Computed values

crystal, symmetry, system, method, direction-averaged surface stress (tensile positive) [N/m]
ZnZr3(100), Pm-3n, "outermost layer a half-occupied layer of Zr, subsurface Zr2Zn", r²SCAN, 1.4
CuBi2KS4(100), Cmc2_1, "outermost layer CuBi2KS4, subsurface CuBi2KS4", r²SCAN, 0.0
Cu2ScLaSi2(10-12), P-3m1, "outermost layer Si, subsurface Cu", r²SCAN, 1.1
beta-platinum(II) iodide(100), -, "outermost layer I, subsurface Pt, I and I", r2SCAN+rVV10, 0.0
GeVTe6, C2/m, "(201) surface, ending in half a plane of Te over Te, Te, half a plane of Te and V", r2SCAN+rVV10, 0.1
SrIrIn5, P4/mmm, "(101) surface, ending in half a plane of Sr over In", r²SCAN, 1.3
Rh3V(110), Pm-3m, "outermost layer a half-occupied layer of Rh, subsurface VRh", r²SCAN, 1.1
ZnAgPtPd(100), P4mm, "outermost layer a half-occupied layer of PdPt, subsurface AgZn", r²SCAN, 1.6
IrRhY(101), Imma, "outermost layer a half-occupied layer of Ir, subsurface Y", r²SCAN, 2.9
LiBa2OsO6, Fm-3m, "(111) surface, ending in half a plane of Li over BaO3", r²SCAN, 0.3
MgTa2S4, Imm2, "(010) surface, ending in half a plane of Mg over 2 S", r²SCAN, -0.5
Sn2CdAs2(01-12), R-3m, "outermost layer Sn, subsurface As", r2SCAN+rVV10, 0.5